Simulation summary

Compound & Case & Method & Remark & In 1s binding energy shift in the initial-state approximation, relative to the In mean in the pristine film [eV] & ΔE$_{B}$(In 1s, initial state) with respect to the same site in the defect-free cell [eV] \\
\hline
a-InGaZnO$_{4}$ & In atom (bonded to 5 O; to 6 O without the defect; 2.54 Å from the defect) at an O vacancy holding one H (charge +1; as H on metal; the missing O was bonded to 3 In and 1 Zn; nearest metals Zn at 1.8 Å, In at 2.2 Å, In at 2.3 Å, In at 2.5 Å and Zn at 3.0 Å) & DFT (r2SCAN) & not checked against measurements; a learned potential made the glass; without the cell's charged background, about 0.2 eV higher per unit of positive charge; with the core hole its sign may differ & 0.28 & 0.26 \\